Calculations on MgCu2VTe4 (I-42m) (on the lattice of MgCu2SnTe4) with HSE yield a density of states within about 0.2 eV of the Fermi level of 0.337 states/eV per atom, a spin polarisation near the Fermi level of 85.65 % and a largest spin moment on one atom of 2.078 μB.